First-principles data

Ta-Nb-W-Al compound TaNb2W3Al2 (C2), on the lattice of TaMo2W3Al2 by LDA -> electronic density of states near the Fermi level (within about 0.2 eV) 0.929 states/eV per atom
Mg-Pd-Ag compound MgPd2Ag (Fm-3m) by r2SCAN+D3(BJ) -> average volume per atom 15.5 Å³/atom
alpha-MnMoO4-type CrVO4, at 4.5 GPa by r2SCAN+rVV10 -> magnetic moment per atom 0.50 μB/atom
Hf2ZrSe4Te2 (Cm) by rev-vdW-DF2 -> electronic density of states near the Fermi level (within about 0.2 eV) 0.186 states/eV per atom
HgCd2S2Te (P3m1) by PET-OMAD-S (machine-learned potential) -> average volume per atom 27.8 Å³/atom
barium hafnium titanium oxide (Ba4Hf3TiO11) (P4mm) by GGA-PBEsol (remark: without LO-TO splitting) -> highest phonon wavenumber at q = 0 (without LO–TO splitting) 823 cm⁻¹
ordered Ga0.75Al0.25P0.25As0.75 (Pmm2), +1.5% uniaxial strain along [100] by GGA-PBEsol -> average volume per atom 22.2 Å³/atom
TlInF6 (R-3), on the lattice of BiInF6 by PET-MAD-S 1.6 (machine-learned potential) -> stiffness matrix element C44 30.59 GPa, ν (Hill average) 0.070, isotropic aggregate VP 2.792 km s⁻¹, transverse elastic wave velocity in the polycrystal 1.899 km s⁻¹, Debye temperature from elastic constants 243.1 K
In3GaN4 (R-3m), at 7.5 GPa by SCAN0 -> calculated direct band gap 2.789 eV
tantalum molybdenum sulfide (TaMoS4) (P-6m2) by r2SCAN+D3(BJ) -> calculated density 6.007 g/cm^3, mean NN distance 2.434 Å, length of lattice vector a 3.248 Å, c-axis length 12.26 Å, mean distance d_avg of the 6 nearest atoms from the Mo site 2.418 Å
CBrN (Pmmn), +1.6% biaxial strain in the (010) plane by rVV10 -> elastic strain energy 1.427 meV atom⁻¹, half-trace of the in-plane stress tensor (compression negative) 0.626 GPa
C4H8N10O8 (P-1), at 1.5 GPa by LDA -> hole conductivity effective mass (directional harmonic mean) 2.944 m_e
Au-Ag-Sn-Bi compound Au3Ag6Sn2Bi (P3m1), on the lattice of Ni3Ag6Sn2Bi by r2SCAN+rVV10 -> electronic density of states near the Fermi level (within about 0.4 eV) 0.271 states/eV per atom
C18H10Cl2O2S2 (P-1), -3.6% uniaxial strain along [100], other dimensions held by rVV10 (remark: doubtful) -> me* 6.01 m_e
A15 Mo3Al by MN12-SX -> calculated E_gap 0.00 eV; vs observed: band gap = 0 eV (A15, a metal, no gap)
zirconium bismuth nitride (Zr2BiN) (P63/mmc) by r²SCAN -> average volume per atom 18.2 Å³/atom